DFT results

| Compound | Symmetry | Method | Elastic constant C33 [GPa] | Elastic constant C44 [GPa] | Poisson's ratio (Hill average) | Longitudinal speed of sound in a polycrystal [km/s] | Transverse speed of sound in a polycrystal [km/s] | Elastic Debye temperature [K] |
|---|---|---|---|---|---|---|---|---|
| Ca2 Cd1 N1 Sb1 | P4/mmm | HSE06 | 130.6 | 54.55 | 0.208 | 5.101 | 3.098 | 366.3 |